formula & symmetry & functional & mass per unit volume [g cm⁻³] & decomposition energy (negative if stable) [meV per atom] & cohesive energy per atom [eV/atom] \\
\hline
CrLi2Cl4 & C2/m & PBE & 2.41 & 53 & 3.34 \\